Calculated properties

According to ωB97M-V//ωB97X-D3(BJ), gaseous ClO3F (name: fluorotrioxochlorine) (remark: not checked against measurements) has a vertical ionization potential of 13.17 eV, an AIE of 12.90 eV and an adiabatic electron affinity EA_ad of 2.67 eV.
According to ωB97M-V/SMD//B3LYP-D4, the aqueous reaction H3FO6Si4 (SMILES F[Si]12O[SiH]3O[SiH](O[SiH](O3)O1)O2) + H2O → H5FO7Si4 (SMILES O[SiH]1O[SiH]2O[SiH](O1)O[Si](O)(F)O2) (undissociated solutes at 1 mol L⁻¹ in pure water, no explicit solvent molecules) (remark: checked against only a few measurements) has a reaction free energy at 25 °C of -59.5 kJ mol⁻¹ and an electronic energy change of the reaction of -81.6 kJ mol⁻¹.
According to r2SCAN-D4/SMD//B3LYP-D4, the oxidation by aqueous H2O2 of the Si–Si bond in silicon modeled as a Si(OH)3–SiH3 cluster (1 M etchant, 4 extra explicit solvent waters, competing path to the lowest found, oxidation in multiple steps) (remark: this method missed its lab check) has an effective activation Gibbs energy at 25 °C (maximum rise above the lowest preceding minimum, reactants included) of 53.8 kJ mol⁻¹.
At the r2SCAN-D4//ωB97X-D3(BJ) level, the gas-phase dissociative electron attachment e⁻ + NEtMe → NEt⁻ + CH3 (parent molecule: ethylmethylaminyl radical) (remark: not checked against measurements) shows a 0 K thermochemical limit for the reaction of 2.64 eV.
At the transition-state theory on r2SCAN+rVV10 level, the reaction O-H* + MoO2Br2 → O-MoO2Br* + HBr at a full inhibitor layer of bis(dimethylamino)dimethylsilane (bound by SiMe2(NMe2)2 + H* → SiC4H12N* + C2H7N; 2.1 per nm²) on a-SiO2 with a surface OH coverage of 4.1 per nm² (surface cell area 1.45 nm², p = 10 Pa) (remark: not checked against measurements; an unconfirmed saddle; one patch of a glass that a learned potential made; the slab has a lower form; with estimated vibrations) shows a log10(r_net / s⁻¹) per site at 250 °C, competing reactions neglected of -0.3, a log10(r_net / s⁻¹) per site at 400 °C, competing reactions neglected of -0.5 and a log10(r_net / s⁻¹) per site at 550 °C, competing reactions neglected of -0.6.
According to HSE06 on r2SCAN geometries, a Ga atom (bonded to 4 O at 1.77 to 1.87 Å) in amorphous gallium zinc oxide with an atomic Ga:Zn ratio of 5:1 (quenched, defect-free, sample ID 1) (remark: such values missed their lab check; a learned potential made the glass) has a ⁷¹Ga C_Q of -19.0 MHz.
At the B3LYP-D4/C-PCM level, the first intermediate in the cleavage of the Si–O bond of the SiO2 cluster model Si(OSiH3)2(OH)-OH by H3PO4 in aqueous solution (3 further explicit waters, etchant at 1 mol/L, associative path; at this point: adduct) shows a distance between the central Si and the leaving O of 1.697 angstrom.
At the r2SCAN+rVV10 level, layered hexagonal (held flat) AlN with Zn on 16.7% of the cation sites and Ti on 16.7% of the cation sites (stress-free, one quasi-random Al32Zn8Ti8N48 cell) (remark: the same calculation in HSE06 missed its lab check) shows a calculated band gap (counting any defect levels) of 0.35 eV.